DFT results

1. BaSn3O4 (P-62c): HSE06 energy of formation -1.7 eV/atom